rev-vdW-DF2 run on SiO2(101) (α-cristobalite, 4.9 single silanols/nm²), band of the symmetric Hf-N stretch of N bonded to two C and Hf (mixed with the rock of CH3 bonded to N; symmetric N-C stretch of CH3 bonded to N; one mode per cell) at the reacting site after the step La-O-H* + Hf(NMe2)4 → La-O-Hf(NMe2)3* + HNMe2 (earlier: LaCp3 binds at O-H and loses Cp as CpH, then H2O replaces the grafted group's Cp with OH, releasing CpH (twice)), supercell cross-section 1.6 nm² (remark: such values missed their lab check in r2SCAN+rVV10; other bonds also changed, which the equation doesn't show; the product may have lower forms) finished: harmonic wavenumber = 520 cm^-1